{"formula": "AgSn4 intermetallic", "sg": "I4/mmm, no. 139", "xc": "DFT-PBEsol", "volume [Å³/atom]": 24}
{"formula": "AuNiSb (gold nickel antimonide)", "sg": "F-43m, no. 216", "xc": "MS1", "volume [Å³/atom]": 18}